DFT results

Within r2SCAN+rVV10, NbO<sub>2</sub>I (space group Pnma) is found to have a static ε<sub>r</sub> of 14.3.
NaN3 (space group R-3m) was studied in r2SCAN, where its static ε<sub>r</sub> equals 4.6. When it is measured, the static permittivity is 6.4.
Within r2SCAN+rVV10, Li<sub>2</sub>SeI<sub>6</sub> (space group C2/m) is found to have a static ε<sub>r</sub> of 25.9.
Within r2SCAN+rVV10, CoTeCl (space group C2/m) is found to have a static ε<sub>r</sub> of 12.3.
Within r2SCAN+rVV10, PbGa<sub>2</sub>GeS<sub>6</sub> (space group P1) is found to have a static ε<sub>r</sub> of 14.1.
LaCeTaO<sub>6</sub> (space group P321) was studied in r2SCAN, where its static ε<sub>r</sub> equals 27.9.
Within r2SCAN, LiCdGaF<sub>6</sub> (space group P312) is found to have a static ε<sub>r</sub> of 6.7.
Within r2SCAN+rVV10, CdSiP2 (space group Pmc21) is found to have a static ε<sub>r</sub> of 11.7.
Within r2SCAN, LiBaRhF<sub>6</sub> (space group P312) is found to have a static ε<sub>r</sub> of 7.5.
Ca2TiO4 (space group Pbca) was studied in r2SCAN, where its static ε<sub>r</sub> equals 59.5.
Within r2SCAN+rVV10, Rb<sub>2</sub>TeI<sub>2</sub>Cl<sub>4</sub> (space group C2/m) is found to have a static ε<sub>r</sub> of 9.5.
yttrium metaborate (space group P1) was studied in r2SCAN, where its static ε<sub>r</sub> equals 6.4.
Within r2SCAN, CsAgMoO<sub>4</sub> (space group I-4) is found to have a static ε<sub>r</sub> of 7.1.
Within HSE06, monoclinic ScOF (space group P21/c) is found to have a static ε<sub>r</sub> of 12.2.
NaI (space group F-43m) was studied in r2SCAN+rVV10, where its static ε<sub>r</sub> equals 3.9. Measurements on NaI (Fm-3m) find a static permittivity of 7.3.
Within r2SCAN, Rb<sub>3</sub>AgO (space group Pm-3m) is found to have a static ε<sub>r</sub> of 15.3.
Li<sub>3</sub>(N<sub>3</sub>)Br<sub>2</sub> (space group C2/m) was studied in r2SCAN, where its static ε<sub>r</sub> equals 13.8.
Within r2SCAN, Ca4MgSi2N6 (space group Fddd) is found to have a static ε<sub>r</sub> of 24.9.
Within r2SCAN+rVV10, RbBi<sub>3</sub>O<sub>4</sub>Cl<sub>2</sub> (space group P4/mmm) is found to have a static ε<sub>r</sub> of 24.7.
BCN (space group P3m1) was studied in r2SCAN, where its static ε<sub>r</sub> equals 6.5.
Li<sub>5</sub>Ca<sub>4</sub>MgAs<sub>5</sub> (space group R3m) was studied in r2SCAN+rVV10, where its static ε<sub>r</sub> equals 19.1.
Ca<sub>3</sub>Co(CN)<sub>3</sub> (space group P6<sub>3</sub>/m) was studied in r2SCAN, where its static ε<sub>r</sub> equals 12.8.
Within r2SCAN, LaPaO<sub>4</sub> (space group R-3m) is found to have a static ε<sub>r</sub> of 21.9.
Within r2SCAN, corundum-type Mg<sub>4</sub>Ta<sub>2</sub>O<sub>9</sub> (space group P-3c1) is found to have a static ε<sub>r</sub> of 11.9. Measurements on it find a static permittivity of 11.5 (ceramic, at microwave frequency).